According to r2SCAN, an O vacancy with added H near the interface of amorphous ZrO2 on amorphous Al2O3 (0.1 Å into the amorphous Al2O3 from interface 1) (remark: one site in one model; a metastable level in HSE06; the glass itself may hold the carrier; the passivant doesn't stay bonded at the defect; a nearby site is lower; a lower state of another sort isn't counted; includes a wider rearrangement of the stack; the same calculation in HSE06 missed its lab check) has a (+3/+2) charge transition level above the VBM of amorphous ZrO2 of 3.90 eV.